Computed values

compound & system & method & remark & bulk energy of the parent phase with respect to monoclinic P21/c bulk [meV per cation] \\
\hline
a free-standing (111) film of 3 cation layers cut from cubic P-43m HfO2 & bare, held to its symmetry & one-shot HSE06 on r²SCAN+rVV10 orbitals and geometries & not checked against measurements & 184.8 \\
a free-standing (001) film of 6 cation layers cut from polar orthorhombic (Pca21) Hf0.5Zr0.5O2 & polar axis c, Hf and Zr in alternate planes, with 1 × (O replaced by 2 F) on each face per 26 Å² cell, faces named by its polarization as cut & PBEsol on r²SCAN+rVV10 geometries & not checked against measurements & 55.8 \\
substrate-free ZrO$_2$ film 3 cation layers thick, cut parallel to the (101) plane of the tetragonal P42/nmc crystal & indexed on a 3.6 × 3.6 × 5.2 Å cell, with 4 × (O replaced by 2 F) on each face per 45 Å² cell & LDA on r²SCAN+rVV10 geometries & not checked against measurements & 54.7 \\